First-principles data

| Compound | Space group | Case | Method | Remark | Result |
|---|---|---|---|---|---|
| NaSO2 | P2/c | (001) surface, 5.8 Å film | HSE06 | - | ionization potential (IP) 5.15 eV |
| Mg5S4Se | I4/mmm | - | DSH | - | calculated largest energy gap near the Fermi level 4.017 eV; calculated HOMO-LUMO energy gap ΔEHL 4.017 eV |
| CrIr8 | I4/mmm | Cu substituting for Ir (next to 1 Cr and 11 Ir), 1 in 24 | HSE06 | doubtful: it includes the strain energy of another functional's geometry | substitutional energy 0.78 eV |
| Be2CdZn2Se5 | R3m | - | r²SCAN | - | cell length a 3.915 Å; lattice parameter c 48.79 Å |
| Ta3MoSi2C6 | P3m1 | neutral silicon-on-molybdenum antisite defect, 48-site supercell, all Δμ = 0 relative to the elemental phases | SevenNet-0 (machine-learned potential) | - | energy of formation -0.35 eV |
| CrAl4(0 0 1) | I4/m | d_slab = 10.3 Å | PBEsol+DMFT | - | maximum long-time d-shell magnetic moment in the paramagnetic phase 3.519 μ_B; largest instantaneous d-electron local moment 3.756 μ_B |
| Pb4SSe3 | C2/m | - | r²SCAN | doubtful | directionally averaged hole effective mass (harmonic mean) 0.140 m0 |
| Ni3GeSe4(1 0 0) | I-42m | d_slab = 5.4 Å | vdW-DF-cx | - | work function 4.92 eV |
| Li2MgIn(1 1 0) | Fm-3m | d_slab = 14.1 Å | r2SCAN+SOC | doubtful: it includes the strain energy of another functional's geometry | specific surface energy 0.72 J m-2 |
| NbAu4(1 0 1) | I4/m | d_slab = 10.5 Å | MS-PBEl | doubtful: it includes the strain energy of another functional's geometry | specific surface energy 1.36 J m-2 |
| BaW4O12 | Im-3m | - | HSE06 | - | average DOS within approximately ±0.4 eV of the Fermi level 0.142 states/eV per atom |
| Li4Ca2MgSi2N6 | C2/m | In substituting for Si, 1 in 4 | r²SCAN | - | substitutional energy 6.24 eV |
| SrScPt2Zn | I-4m2 | neutral platinum self-interstitial, supercell of 25 atoms | optB88-vdW | - | average DOS within approximately ±0.4 eV of the Fermi level 0.515 states/eV per atom |
| NbMoWSe6 | Cm | - | GFN1-xTB (tight binding) | - | volume per atom 18.4 Å3/atom |
| A15 V3Pd | Pm-3n | lithium replacing vanadium, 1 out of 24 | HSE06 | doubtful: it includes the strain energy of another functional's geometry | substitutional energy 0.84 eV |
| KAgF6 | R-3m | - | HSE06 | - | cell length a 7.725 Å; lattice parameter c 7.342 Å; mass density 3.426 g/cm3; mean NN distance 2.014 Å; shortest interatomic distance 1.880 Å |
| orthorhombic Cu2MnGeS4 | - | neutral germanium-on-manganese antisite defect, supercell of 32 atoms | r²SCAN | - | average nearest-neighbor outward relaxation at the defect site 0.147 Å; maximum displacement of a host atom from its unrelaxed position 0.284 Å |
| CdCoC2O6 | R-3 | sulfur replacing oxygen, 1 out of 24 | AK13 | - | net spin magnetic moment per cell 12 μ_B; largest single-site spin moment (m_max) 2.758 μ_B |
| La2AuGe | - | (110) slab, roughly 10 angstroms thick, using the ordered phase's crystallographic axes, outermost lanthanum atoms replaced by cerium | r²SCAN | - | average DOS within approximately ±0.2 eV of the Fermi level 0.771 states/eV per atom; spin polarisation near the Fermi level 51.98 %; largest single-site spin moment (m_max) 1.244 μ_B |
| Ca2RhAgN | P4/mmm | neutral Ag vacancy, 30-atom cell, from the pure elements | PBEsol | - | energy of formation 0.52 eV |
| Ca4BiTe2Br(1 0 0) | I4/mmm | d_slab = 15.7 Å | PBEsol | - | specific surface energy 0.37 J m-2 |
| VTeSe4 | C2/m | atomically thin sheet, number of layers: 1 | PET-OMat-S (machine-learned potential) | doubtful: it includes the strain energy of another functional's geometry | formation energy -0.29 eV atom⁻¹ |
| Sr7Ca3 | P-1 | - | GAM | - | average DOS within approximately ±0.4 eV of the Fermi level 1.219 states/eV per atom |
| Ti4Rh4As3P | P-43m | - | vdW-DF3-opt2 | - | electron effective mass 0.62 m0 |
| Fe5Al2(10-11) | R-3m | d_slab = 10.2 Å | HSE06 | - | average DOS within approximately ±0.2 eV of the Fermi level 0.273 states/eV per atom; spin polarisation near the Fermi level -2.80 %; largest single-site spin moment (m_max) 3.239 μ_B |
| Pb5STe4(11-20) | R-3m | d_slab = 9.0 Å | vdW-DF3-opt1 | - | electron affinity 3.94 eV |
| Ag2ZnBr4 | P-42m | - | BLYP+U | doubtful | directionally averaged hole effective mass (harmonic mean) 2.494 m0 |
| Rb2NaLiTe2 | P-4m2 | neutral sodium-on-lithium antisite defect, supercell of 24 atoms | LMBJ | - | calculated largest energy gap near the Fermi level 3.718 eV; calculated HOMO-LUMO energy gap ΔEHL 3.718 eV |
| In3GaAs4 | Amm2 | boron replacing gallium, 1 out of 4 | r²SCAN | - | cell length a 4.198 Å; lattice constant b 16.75 Å; lattice parameter c 11.95 Å; average bond length at the dopant site (4 nearest neighbors) 2.194 Å; relative variation of the volume per atom -2.685 % |
| Co2NiCu | I-4m2 | (100) surface, 3.5 Å film | HSE06 | doubtful: it includes the strain energy of another functional's geometry | specific surface energy 1.78 J m-2 |
| Y3CuGa2Al3(10-10) | P-62m | d_slab = 6.0 Å | PBEsol | - | average DOS within approximately ±0.2 eV of the Fermi level 0.818 states/eV per atom |
| LaRhGa4SiGe | P4mm | - | PBEsol+DMFT | - | maximum long-time d-shell magnetic moment in the paramagnetic phase 0.000 μ_B; largest instantaneous d-electron local moment 1.140 μ_B; quasiparticle mass enhancement factor m*/mb 1.008 |